First-principles data

WSnO5 (I4mm, no. 107); PET-MAD-S 1.6 (machine-learned potential); softest optical mode frequency at q = 0 (negative if unstable): -157.5 cm⁻¹
HfSiO4 (hafnium silicate) (Cmmm, no. 65); DFT-r2SCAN; softest optical mode frequency at q = 0 (negative if unstable): 152.9 cm⁻¹
Pd2Ru3Ge2Si3 (Cmmm, no. 65); DFT-PBEsol; softest optical mode frequency at q = 0 (negative if unstable): 23.36 cm⁻¹
PdPtFe2 (Pmmm, no. 47); EAM (force field); softest optical mode frequency at q = 0 (negative if unstable): 81.78 cm⁻¹